* trigonal LiTi₂Cl₆ (space group P3̄1m): r2SCAN+rVV10 ρ 2.73 g/cc, energy above the convex hull of competing phases -17 meV atom⁻¹, atomization energy per atom 4.16 eV per atom
* ZnAl2S4 (space group I-4): DFT-r2SCAN ρ 2.82 g/cc, energy above the convex hull of competing phases -23 meV atom⁻¹, atomization energy per atom 4.12 eV per atom [lab value: ZnAl2S4 (wurtzite, P63mc): density 2.65 g/cm³ (direct experimental density, not x-ray)]
* monoclinic MgP₂ (space group C2/c): DFT-r2SCAN ρ 2.15 g/cc, energy above the convex hull of competing phases 96 meV atom⁻¹, atomization energy per atom 3.28 eV per atom
* tetragonal La₂Y₂O (space group P4/mmm): DFT-r2SCAN ρ 5.97 g/cc, energy above the convex hull of competing phases 139 meV atom⁻¹, atomization energy per atom 4.94 eV per atom, N(EF) 1.16 per eV per atom